GGA-PBEsol predicts that Ni substituting for Fe in bcc Fe (Im-3m) (1 in 32) has a density of states within about 0.4 eV of the Fermi level of 0.970 states/eV per atom, a spin polarisation near the Fermi level of 22.59 % and a largest spin moment on one atom of 2.201 μB. GGA-PBEsol gives the Zr-Al compound Zr2Al (I4/mcm) a density of states within about 0.4 eV of the Fermi level of 1.103 states/eV per atom. TPSS predicts that Co2W2BP (Pmn2_1) has a density of states within about 0.4 eV of the Fermi level of 0.615 states/eV per atom. TPSS gives Ta8BC3 (P422) a density of states within about 0.4 eV of the Fermi level of 0.426 states/eV per atom. PBE+rVV10L predicts that K (Im-3m) has a density of states within about 0.4 eV of the Fermi level of 0.764 states/eV per atom, a Drude plasma energy (mean over directions) of 4.286 eV and a resistivity times mean free path, ρλ (mean over directions) of 21.29 10⁻¹⁶ Ω m². As measured, it has a plasma energy of 3.9 eV. GFN1-xTB (tight binding) predicts that Cl substituting for Se (site 4 of 4) in NbWSe4 (P-3m1) (1 in 24) has a density of states within about 0.4 eV of the Fermi level of 0.512 states/eV per atom. LDA gives In3P2As (P-3m1) (remark: doubtful) a density of states within about 0.4 eV of the Fermi level of 0.449 states/eV per atom. AM05 predicts that tantalum substituting for tungsten in delta-WN (P-6m2) (1/18 substitution) has a density of states within about 0.4 eV of the Fermi level of 0.511 states/eV per atom. GGA-PBEsol gives platinum substituting for nickel (7-fold site) in CaNi4PbSi2 (calcium nickel lead silicide) (P-6m2) (1/16 substitution) a density of states within about 0.4 eV of the Fermi level of 0.575 states/eV per atom. r²SCAN predicts that TiV4Si3 (titanium vanadium silicide) (I4/mcm) has a density of states within about 0.4 eV of the Fermi level of 0.782 states/eV per atom. GGA-PBE gives a neutral Al vacancy (6-fold site) in Pt2Al3 (P-3m1) (45-atom cell) a density of states within about 0.4 eV of the Fermi level of 0.226 states/eV per atom. rev-vdW-DF2 predicts that ZrPbSe2S (Cm) (remark: doubtful: the average over energy may be far from the value at the Fermi level itself, and can even change the other way) has a density of states within about 0.4 eV of the Fermi level of 0.284 states/eV per atom. GGA-PBEsol predicts that chlorine substituting for carbon (site 1 of 4) in Ti3Ta2Nb3C4 (titanium tantalum niobium carbide) (P3m1) (25% Cl-doped) (remark: doubtful: the average over energy may be far from the value at the Fermi level itself, and can even change the other way) has a density of states within about 0.4 eV of the Fermi level of 0.757 states/eV per atom. optB88-vdW predicts that As substituting for Si (next to 1 Co and 3 Ni) in Co2NiSi6 (P-3m1) (16.7% As) has a density of states within about 0.4 eV of the Fermi level of 0.281 states/eV per atom. rSCAN gives CuZrSiAs (P4/nmm) a density of states within about 0.4 eV of the Fermi level of 0.185 states/eV per atom. GGA-PBEsol predicts that a neutral W vacancy (site 1 of 2) in NbW2MoSi8 (P2/m) (24-atom cell) has a density of states within about 0.4 eV of the Fermi level of 0.251 states/eV per atom.